{"formula": "cubic Zr3Hg", "sg": "Pm-3m, cubic", "xc": "two-component LDA", "positron lifetime in the perfect crystal [ps]": 150}